DFT results

crystal; case; theory; remark; onset temperature of the ALD window in a scan from 50 to 400 °C [°C]
thermal ALD of Ru on Ru(0001) from Ru(2,3-dimethylbutadiene)(CO)3, followed by O2; doses: 10 Pa for 2 s then 100 Pa for 10 s, with 5 s purges, dmbd: 2,3-dimethylbutadiene; a mean-field microkinetic model on optB88-vdW//rev-vdW-DF2 (worse than guessing on published processes); "this model missed its lab check; the model has no sink for the precursor's carbon, so any that stays limits growth"; 225